Within DFT (PBEsol), Cu2NiCoLa2Si4 in #99 is found to have a volume per atom of 16 Å³ per atom.

BiGaKH in #156 was studied in PET-OMat-S (machine-learned potential), where its lowest optical-branch frequency at the BZ center (negative for an imaginary mode) equals 79.85 cm⁻¹.